Simulation summary

compound & symmetry & method & remark & result \\
\hline
Al$_{4}$Bi$_{3}$Sb & P-43m, #215 & LDA & doubtful: the gap is so narrow that the bands may be inverted & hole effective mass m$_{h}$* harmonically averaged over directions 0.046 m_0 \\
BaMg$_{3}$O$_{4}$ & Pm-3m, #221 & TASK & doubtful & hole effective mass m$_{h}$* harmonically averaged over directions 0.616 m_0 \\
chalcopyrite GaLiSe$_{2}$ & - & PBEsol & - & hole effective mass m$_{h}$* harmonically averaged over directions 0.430 m_0; Voigt–Reuss–Hill shear modulus 17.07 GPa; modulus of elasticity (Hill average) 44.63 GPa; c$_{11}$ 54.11 GPa; c$_{12}$ 25.57 GPa; c$_{13}$ 34.08 GPa \\
BiCaIMg & R-3m, #166 & r2SCAN+D3(BJ) & - & hole effective mass m$_{h}$* harmonically averaged over directions 0.351 m_0 \\
AuBaBiSr & F-43m, #216 & PBEsol & - & hole effective mass m$_{h}$* harmonically averaged over directions 0.238 m_0; Voigt–Reuss–Hill shear modulus 18.22 GPa; modulus of elasticity (Hill average) 47.07 GPa; c$_{11}$ 71.04 GPa; c$_{12}$ 21.06 GPa \\
Mg$_{4}$S$_{4}$SeTeZn$_{2}$ & Cm, #8 & r2SCAN+D4 & - & hole effective mass m$_{h}$* harmonically averaged over directions 0.698 m_0 \\
La2Ti2GeO9 & C2/m & PBEsol & doubtful & hole effective mass m$_{h}$* harmonically averaged over directions 3.621 m_0 \\
ordered RhBiSe$_{0.25}$S$_{0.75}$ & R3, #146 & r2SCAN & - & hole effective mass m$_{h}$* harmonically averaged over directions 0.366 m_0; highest Γ-point phonon frequency of the simulation cell 305.4 1/cm; mixing enthalpy with respect to P213 RhBiSe and P213 RhBiS 6.535 meV per atom \\